Q: What does GW (G₀W₀@HSE06) give for Cu₄Zn₂Si₂Se₅S₃ (P1)?
A: The computed band gap is 2.20 eV.

Q: What does HSE06 hybrid DFT give for Hg2GeSiAs4 (I-42m)?
A: The computed band gap is 0.00 eV.

Q: What does PBEsol+U give for SmRh₃C (Pm3̄m)?
A: The density of states within about 0.4 eV of the Fermi level is 1.155 states/eV per atom, the spin polarisation near the Fermi level is 69.25 % and the largest spin moment on one atom is 5.359 μB.

Task: estimate the r2SCAN meta-GGA result for BaMgIn₃ (I4̄m2) (+0.5% biaxial strain in the (001) plane).
Answer: strain normal to the (001) plane -0.314 %